Simulation summary

trigonal Pt2TiSi6 (space group P-3m1); RPA@r²SCAN; heat of formation: -0.26 eV per atom
hexagonal Ga2PbNi2 (space group P6_3/mmc); HSE06; heat of formation: -0.16 eV per atom